DFT results

compound, system, theory, remark, effective U for charge state 0 [eV]
V on Si's site near the interface of SiO2 on the polar faces of 4H-SiC, "1.3 Å into the 4H-SiC from interface 2, the C face, (000-1), of 4H-SiC against SiO2, at a site bonded to 4 C", TASK, one site in one model, 1.10